Simulation summary

Crystal  Space group  Theory  Shear elastic modulus [GPa]  Modulus of elasticity in tension [GPa]
Br₄ILiNa₄  Cmc2₁  DFT (PBE)  7.3  19